Simulation summary

rhombohedral Ra3V2S8 [R-3m] was studied in r2SCAN+rVV10 shifted to the HSE06 gap, where its static index of refraction (electronic only) equals 2.53, its high-frequency dielectric constant ε∞ equals 6.42, its refractive index n (λ = 589 nm) equals 2.89, its long-wavelength birefringence equals 0.016, its optical birefringence at 589 nm equals 0.058 and its photon energy at which the direct absorption coefficient reaches 1 μm⁻¹ equals 2.43 eV.

Within r2SCAN+rVV10 shifted to the HSE06 gap, monoclinic CuSnSbSe3 [P21/m] is found to have a static index of refraction (electronic only) of 4.76, a high-frequency dielectric constant ε∞ of 22.7, a refractive index n (λ = 589 nm) of 4.57, a long-wavelength birefringence of 0.951, an optical birefringence at 589 nm of 0.621 and a photon energy at which the direct absorption coefficient reaches 1 μm⁻¹ of 0.86 eV.